AlN, Hf-Y pair (Hf_Al–Y_Al), charge -1, spin 1, about Cs symmetry, nucleus: N with 2 Al at 1.80 Å, 1 Hf at 2.12 Å and 1 Y at 2.20 Å, 2.12 Å from the atom with the most spin / DD-PBE0 on HSE06 geometries / ¹⁴N isotropic hyperfine coupling constant -0.63 MHz / dipolar hyperfine coupling T of ¹⁴N (A∥ = A_iso + 2T) -0.98 MHz / ¹⁴N nuclear quadrupole coupling constant -1.00 MHz / site spin magnetisation (Voronoi-cell integration) 0.118 electrons
GaN, Mn-Si pair (Mn_Ga–Si_Ga), charge 0, spin 5/2, about Cs symmetry, nucleus: N with 3 Ga at 1.90 to 1.91 Å and 1 Mn at 2.07 Å, 2.07 Å from the atom with the most spin, mean of 2 alike / r²SCAN on HSE06 geometries (remark: in a test radical the isotropic part was over 25% off the all-electron value) / ¹⁴N isotropic hyperfine coupling constant 2.27 MHz / dipolar hyperfine coupling T of ¹⁴N (A∥ = A_iso + 2T) 0.39 MHz
hexagonal BN, Mg-Mg pair (Mg_B–Mg_B), at the measured lattice, charge -1, spin 1/2, about C1 symmetry, nucleus: N with 3 B at 1.41 to 1.48 Å, 2.42 Å from the atom with the most spin / HSE (remark: this charge is never the stable one) / ¹⁴N isotropic hyperfine coupling constant 6.42 MHz / dipolar hyperfine coupling T of ¹⁴N (A∥ = A_iso + 2T) 1.63 MHz / ¹⁴N nuclear quadrupole coupling constant 0.55 MHz / η_Q 0.21 / site spin magnetisation (Voronoi-cell integration) 0.022 electrons / s-orbital spin population in the atom's PAW sphere 0.002 electrons